## Si in #227, ordered alloy formed by replacing 1 out of every 16 Si atoms with Ga, charge-neutral Si15Ga cell with F-43m symmetry, under [111] uniaxial tensile stress, remaining stresses zero
DFT (r2SCAN) results
distance between the Si-Si neighbours that the load stretches most (at 0% tensile strain): 2.369 Å
distance between the Si-Si neighbours that the load stretches most (at 1% tensile strain): 2.380 Å
distance between the Si-Si neighbours that the load stretches most (at 2.5% tensile strain): 2.401 Å
distance between the Si-Si neighbours that the load stretches most (at 5% tensile strain): 2.440 Å
distance between the Si-Si neighbours that the load stretches most (at 7.5% tensile strain): 2.488 Å
distance between the Si-Si neighbours that the load stretches most (at 10% tensile strain): 2.545 Å

## gas-phase DEA channel Rh(CO)(N2) + e⁻ → Rh(N2)⁻ + CO
PBE0-D3(BJ)//ωB97X-D3(BJ) results
remark: not checked against measurements
thermochemical threshold energy at 0 K: 1.31 eV

## non-crystalline Al2O3 with 7.2 surface OH groups per square nanometer, reaction C6H6O3P* + H* → PhPO3H2 at a full inhibitor layer of phenylphosphonic acid (bound by PhPO3H2 + OH* → PC6H6O3* + H2O; 3.6 per nm²), lateral cell area: 1.11 nm²
transition-state theory on optB88-vdW//r²SCAN+rVV10 results
remark: r2SCAN+rVV10 missed its lab check on layers' densities and losses; one patch of a glass that a learned potential made; other bonds change too; the loss may only thin the layer; the saddle may be that of another motion; the slab has a lower form; with estimated vibrations
log10 of the net rate per site in s⁻¹, ignoring competing reactions (150 °C): -30.4
log10 of the net rate per site in s⁻¹, ignoring competing reactions (250 °C): -21.1
log10 of the net rate per site in s⁻¹, ignoring competing reactions (350 °C): -14.8
log10 of the net rate per site in s⁻¹, ignoring competing reactions (450 °C): -10.3

## Heusler GaNi2Zr in #225, r2SCAN-optimized geometry
LAK results
remark: the lattice has imaginary phonons at 295 K in one or more functionals
mean Fermi velocity: 3.45 ×10⁵ m/s

## gas-phase ion-pair formation e⁻ + Zr(MeCp)2(OMe) → Zr(MeCp)(OMe)⁺ + MeCp⁻ + e⁻
r²SCAN-D4//ωB97X-D3(BJ) results
remark: not checked against measurements
thermochemical threshold energy at 0 K: 8.37 eV

## CNC(CH3)NC* dissociation into CH3CNC* and CN* on Ru(10-15)
r²SCAN+rVV10//rev-vdW-DF2 results
remark: not checked against measurements
reaction energy (each species adsorbed separately): -0.68 eV

## bare TiN(100) versus amorphous SiO2 with 4.1 OH per nm², initial uptake of bis(cyclopentadienyl)ruthenium after the inhibitor aniline (100 Pa; a layer with a one-molecule gap in each cell wherever it stays), precursor at 10 Pa
transition-state theory on rev-vdW-DF2//r²SCAN+rVV10 (no better than guessing on published processes) results
remark: this method missed its lab check on sticking probabilities; first steps on ideal surfaces, not a film's selectivity; one patch of a glass that a learned potential made; the slab has a lower form; this approach missed its lab check on selectivity; uptake on TiN(100) is rough
log10 of the uptake rate on TiN(100) over that on SiO2 (250 °C): 10.7
log10 of the uptake rate on TiN(100) over that on SiO2 (350 °C): 8.4

## Pt in #225, Ge substituting for Pt at the (111) coherent twin boundary
DFT (r2SCAN) results
Bader charge of Ge (on the site nearest the fault plane): 0.81 e
distance from Ge to its nearest atom (on the site nearest the fault plane): 2.762 Å
Bader charge of Ge (far from the fault): 0.83 e
distance from Ge to its nearest atom (far from the fault): 2.75 Å
relaxation volume (far from the fault): -0.7 Å³

## non-crystalline In–Ga–Zn oxide with [In]:[Ga]:[Zn] = 5:1:6, O atom (bonded to 1 Ga and 3 Zn; 2.48 Å from the defect) at an O vacancy (charge +2; the missing O was bonded to 2 In and 1 Ga; nearest metals In at 2.2 Å, Ga at 2.5 Å, Zn at 3.2 Å, Zn at 3.3 Å and In at 3.3 Å)
DFT (r2SCAN) results
remark: such values missed their lab check; a learned potential made the glass; includes a lasting rearrangement of the glass
quadrupole coupling C_Q of ¹⁷O: 3.72 MHz
field-gradient asymmetry η: 0.36

## CHCHCHCHCH adsorbed on Cu(111)
optB88-vdW//rev-vdW-DF2 results
remark: the same calculation in rev-vdW-DF2 missed its lab check
formation energy (against CH4(g) and H2(g)): 6.77 eV

## γ-InSe in #160, arsenic interstitial (As_i)
DD-RSH-CAM results
distance from the As atom to its nearest neighbour, Se (charge +1): 2.45 Å
distance from the As atom to its nearest neighbour, In (charge 0): 2.54 Å
distance from the As atom to its nearest neighbour, In (charge -1): 2.51 Å

## amorphous SiO2 with 4.1 Si-CH3 per nm², surface Si atom (bonded to 2 O and C, and to Cl of the adsorbate; 1.9 Å below the adsorbate-free surface's top heavy atom) beside reacted atomic Cl (bonded to the surface, from which CH3 came loose), coverage 0.69 per nm²
r²SCAN on r²SCAN+rVV10 geometries results
remark: one small patch, and a learned potential made the glass; other products may be lower
Bader charge of Si (ground state): 3.05 e
Bader charge of Si (with the core hole, counting its charge): 2.77 e

## amorphous In-Ga-Zn oxide (In:Ga:Zn = 2:1:1), O atom (bonded to 1 In and 3 Zn; to 1 In, 1 Ga and 2 Zn without the defect; 3.02 Å from the defect) at an O vacancy holding one H (charge +1; as H on metal; the missing O was bonded to 1 In, 1 Ga and 1 Zn; nearest metals Zn at 1.7 Å, In at 2.1 Å, Ga at 2.5 Å, Ga at 3.0 Å and Zn at 3.6 Å)
LAK on r²SCAN geometries results
remark: such values missed their lab check; a learned potential made the glass; includes a lasting rearrangement of the glass
quadrupole coupling C_Q of ¹⁷O: 3.20 MHz

## AlRh in #221, Cl bound to the Al vacancy, 8 Rh and 6 Al around the Cl atom, energy to form the vacancy counted, Cl2 gas as the Cl source, removed Al placed in a pure Al reservoir
PBEsol on rescaled r²SCAN geometries results
remark: not checked against measurements
solution energy (without zero-point energy): 4.30 eV
solution energy (with zero-point energy from r2SCAN): 4.32 eV

## non-crystalline In–Ga–Zn oxide with [In]:[Ga]:[Zn] = 4:1:1, O atom (bonded to 3 In at 2.06 to 2.09 Å) (the higher in coupling of 2 such), melt-quench model no. 1, without defects
DFT (r2SCAN) results
remark: such values missed their lab check; a learned potential made the glass
quadrupole coupling C_Q of ¹⁷O: 5.48 MHz
field-gradient asymmetry η: 0.17

## gas-phase reaction MoI → Mo + I
PBE0-D3(BJ) results
Mo-I distance to the leaving ligand in the reactant: 2.633 Å
total Wiberg-Mayer bond order to the leaving ligand: 0.96
relaxed force constant of the bond that breaks: 148 N/m
Bader charge on the leaving ligand in the reactant: -0.52 e
electronic dissociation energy to unrelaxed fragments: 279 kJ/mol

## isolated neutral Tc–Sb atom pair, lowest electronic state found, relative to the separated-atom limit
scalar-relativistic LDA results
remark: not checked against measurements
interaction energy (0.8 Å apart): 606.1 eV
interaction energy (0.9 Å apart): 378.4 eV
interaction energy (1 Å apart): 244.9 eV
interaction energy (1.1 Å apart): 160.2 eV
interaction energy (1.2 Å apart): 104.6 eV
interaction energy (1.3 Å apart): 67.87 eV

## fragmentation pathway [Si(CF3)F2]⁺ → Si(CF3)F + [F]⁺ (gas phase)
ωB97M-V//ωB97X-D3(BJ) results
remark: not checked against measurements
dissociation energy at 0 K: 13.49 eV

## clean (001) surface of C54-TiSi2, reaction RuCp2 → C10H9Ru* + H* (by C-H scission, with further changes of bonds; RuCp2 = bis(cyclopentadienyl)ruthenium), lateral cell area: 1.57 nm²
RPBE//r²SCAN+rVV10 results
remark: r2SCAN+rVV10 missed its lab check on barriers; a higher saddle may lie on the way; other bonds change too; the slab has a lower form
transition-state energy (relative to the separated reactants): -0.04 eV

## Al(acac)I adsorbed on Al/Sc-terminated Al3Sc(111), acac: acetylacetonate
rev-vdW-DF2 results
remark: some starts fell apart, so it may be short-lived
shortest bond from adsorbate Al to surface Al: 2.58 Å
shortest bond from adsorbate Al to surface Sc: 3.08 Å
shortest bond from adsorbate O to surface Al: 1.85 Å
shortest bond from adsorbate O to surface Sc: 2.13 Å
shortest bond from adsorbate I to surface Sc: 3.22 Å
Al-C bond length within the adsorbate: 2.08 Å

## interstitial H atom in the vicinity of the a-Al2O3/a-SiO2 interface, distance to interface 2 = 3.5 Å, in a-SiO2, CN(O) = 1 at q = +1, CN(Al) = 2 at q = -1, EF - E_VBM(a-Al2O3) = 0, μ referenced to H2 molecules
DFT (r2SCAN) results
remark: one site in one model; not checked against measurements
formation energy (charge 0): 2.26 eV

## NaBi in P4/mmm, r2SCAN structure
DFT-PBEsol results
remark: without dispersion, so weakly bound layers or chains may lie too far apart; the lattice has imaginary phonons at 295 K in one or more functionals
product ρλ of resistivity and mean free path (constant mean free path, along a): 9.67 ×10⁻¹⁶ Ω m²
product ρλ of resistivity and mean free path (constant mean free path, along c): 32.8 ×10⁻¹⁶ Ω m²
product ρλ of resistivity and mean free path (constant mean free path, from the conductivity's mean over directions): 12.6 ×10⁻¹⁶ Ω m²

## isolated neutral Ca–Y atom pair, lowest electronic state found, relative to the separated-atom limit
scalar-relativistic ωB97M-V results
remark: not checked against measurements
interaction energy (0.25 Å apart): 8389.1 eV
interaction energy (0.3 Å apart): 5521.8 eV
interaction energy (0.35 Å apart): 3853.4 eV
interaction energy (0.4 Å apart): 2676.9 eV
interaction energy (0.45 Å apart): 1899.9 eV
interaction energy (0.5 Å apart): 1394.0 eV

## amorphous Si3N4 with 4.3 NH2 and 4.3 NH per nm², reaction [C4H10N]H* + Hf(NMe2)4 → [C4H10N]Hf(NMe2)3* + HNMe2 (Hf(NMe2)4 = tetrakis(dimethylamido)hafnium) at a full inhibitor layer of butylamine (bound by BuNH2 → C4H11N*; 1.7 per nm²), less one molecule per cell,, 1.16 nm² cell
r²SCAN+rVV10 results
remark: not checked against measurements; its edge-sharing tetrahedra may be unusually reactive; one patch of a glass that a learned potential made; the slab has a lower form
transition-state energy (relative to the separated reactants): -0.67 eV
activation barrier (from the adsorbed state): 0.86 eV
reaction energy (from the separated reactants to the adsorbed products): -1.51 eV
reaction energy (from the separated reactants to the separated products): -0.03 eV